Simulation summary

HSEsol gives InAsS$_4$ in I$\bar{4}$, No. 82 a formation enthalpy of -0.28 eV per atom. r2SCAN+rVV10 predicts that ScRbF$_4$ in Pmmn, No. 59 has a magnetic moment of 0.00 μ_B/atom. AMSET without the carriers' screening of phonons (r2SCAN's bands fitted to HSE06's, with spin-orbit coupling) gives SnMgTl$_2$Te$_4$ in I$\bar{4}$2m, No. 121 an AMSET-calculated hole mobility μ$_h$ at 600 K of 15 cm²/Vs, a p-type PF_max (AMSET, 600 K) of 3.5 μW/(cm K²), an AMSET-predicted Seebeck coefficient α at n$_h$ = 10¹⁹ cm⁻³ and T = 600 K of 302 μV/K, a ZT_max (p-type, T = 600 K, κ$_{ph}$ assumed) of 0.18, a μ$_h$ (AMSET, 600 K, second-best axis) of 21 cm²/Vs and a hole POP scattering rate at 600 K (undoped crystal) of 241.2 per ps. DFT-r2SCAN predicts that Gd$_3$As$_2$Te in C2/m, No. 12 (temperature: 300) has a four-phonon scattering rate of heat-carrying phonons normalized to their total rate at 300 K (Boltzmann equation, r2SCAN functional) of 6.1 % and a phonon MFP at 50% of cumulative κ$_L$ at 300 K from the Boltzmann transport equation with r2SCAN of 71.8 nm. DFT-r2SCAN gives Co$_4$Ti$_3$Mg in Im$\bar{3}$m, No. 229 a volumetric mass density of 6.34 g/cm^3, an energy above the lowest-energy combination of other phases of 43 meV per atom, a cohesive energy of 4.60 eV per atom and an electronic DOS g(E$_F$) of 0.38 per eV per atom. DFT-r2SCAN predicts that h-ditungsten trinitride has a ratio of the two largest principal plasma energies (smaller/larger) of 1, an integrated solar absorptance A$_{sol}$ of an optically flat surface of 64 %, a plasmonic quality factor −ε$_1$/ε$_2$ at 1064 nm of 0.00, a R(1064 nm) of 24 % and a 1064 nm reflectivity contrast between light polarizations of 8 points. r2SCAN+rVV10 gives ordered HgTe$_{0.25}$S$_{0.75}$ in Pmn2$_1$, No. 31 a volumetric mass density of 7.70 g/cm^3, an energy above the lowest-energy combination of other phases of 46 meV per atom, a cohesive energy of 2.01 eV per atom and an electronic DOS g(E$_F$) of 0.00 per eV per atom. DFT-r2SCAN gives Al$_6$Fe$_5$Mn in Cmmm, No. 65 a bulk modulus B of 133 GPa. DD-r2SCANH with spin-orbit coupling predicts that strontium bismuth niobate (SrBi$_2$Nb$_2$O$_9$) in I4/mmm, No. 139 has a difference between the lowest direct and fundamental band gaps (E$_{dir}$ − E$_g$) in DD-r2SCANH of 0.47 eV. DFT-r2SCAN predicts that InNi$_2$BiO$_6$ in R3, No. 146 has a formation enthalpy of -1.27 eV per atom. r2SCAN+rVV10 predicts that ZnHoAsO in P4/nmm, No. 129 has a volumetric mass density of 7.98 g/cm^3 and an energy above the lowest-energy combination of other phases of -39 meV per atom. r2SCAN+rVV10 gives Fe$_9$Ca$_4$O$_{17}$ in C2, No. 5 a shear modulus of 62 GPa and a Young's modulus E of 164 GPa. DFT-r2SCAN predicts that a (110)-oriented surface of AlPu$_2$Si$_2$ in Immm, No. 71 has a surface formation energy of 1.26 J m⁻². DFT-r2SCAN gives Al$_6$Ca$_4$O$_{12}$Te in I$\bar{4}$3m, No. 217 a volume of 16.7 Å³/atom. DFT-r2SCAN predicts that In$_3$Ca$_4$Li in R$\bar{3}$m, No. 166 has a formation enthalpy of -0.48 eV per atom. DFT-r2SCAN predicts that Y2Cu2Si3 in Cmcm has a volumetric mass density of 5.38 g/cm^3, an energy above the lowest-energy combination of other phases of 42 meV per atom, a cohesive energy of 4.99 eV per atom and an electronic DOS g(E$_F$) of 0.21 per eV per atom. DFT-HSE06 gives ordered Ba$_{0.5}$Sr$_{0.5}$O in R$\bar{3}$m, No. 166 a κ$_L$ along a at 300 K (HSE06, BTE) of 3.65 W/mK, a HSE06-BTE κ$_l$ ∥ b at 300 K of 3.65 W/mK, a BTE-predicted c-direction phonon thermal conductivity κ$_{ph}$ at 300 K in HSE06 of 3.60 W/mK, a phonon mean free path at 50% cumulative lattice thermal conductivity at 300 K (BTE, HSE06) of 10.5 nm, a Tr(κ$_L$)/3 of the isotope-pure crystal at 300 K from the phonon Boltzmann equation with HSE06 of 3.64 W/mK and a 4ph share of the total scattering rate of heat-carrying phonons at 300 K (HSE06 phonon BTE) of 13.6 %. r2SCAN+U predicts that V$_4$LiO$_5$F$_7$ in P1, No. 1 (remark: without scattering by spins) has a κ$_{ph}$,a (300 K, r2SCAN+U BTE) of 4.16 W/mK, a b-axis κ$_L$ at 300 K from the phonon BTE with r2SCAN+U of 4.89 W/mK, a r²SCAN+U Boltzmann transport lattice thermal conductivity κ$_{lat}$ along [001] at 300 K of 3.90 W/mK, a maximum directional κ$_L$ at 300 K from the r2SCAN+U phonon Boltzmann transport equation of 4.99 W/mK and an average lattice thermal conductivity of the isotopically pure crystal at 300 K (BTE, r2SCAN+U) of 4.31 W/mK. linear response in r2SCAN gives Ti$_3$MgN in Pm$\bar{3}$m, No. 221 an electron-phonon coupling strength of 0.35. DFT-r2SCAN gives a (201)-oriented surface of orthorhombic perovskite lutetium cobaltite (spin polarisation off) (remark: may be polar) a surface formation energy of 1.96 J m⁻². DFT-r2SCAN gives Zr$_8$C$_5$ in R$\bar{3}$m, No. 166 (spin polarisation off) a volume of 16.1 Å³/atom. DFT-HSE06 gives BaIn2Te4 in Cccm a smallest vertical energy difference, up to 5 eV, between the electron band and the next band near the conduction band edge in HSE06 of 0.80 eV. DFT-r2SCAN predicts that Ti$_3$InN$_2$ in P6$_3$/mmc, No. 194 (spin-orbit: if heavy) has a line resistivity at 8 nm linewidth and 300 K (square cross-section, r2SCAN with any spin-orbit coupling correction) of 95.9 uOhm cm. GW (G₀W₀@r2SCAN) predicts that Ge$_2$Sb$_2$Se$_5$ in P$\bar{3}$m1, No. 164 (start: r²SCAN) has a calculated band gap of 0.51 eV.